DFT results

crystal & symmetry & functional & remark & energy of mixing from Cd3In2SiO8 and Mg3In2SiO8 in the Cm structure [meV/atom] \\
\hline
CdIn2Mg2O8Si & Cm, no. 8 & SevenNet-0 (machine-learned potential) & doubtful: the cell and its end members may not have kept one structure & 7.251 \\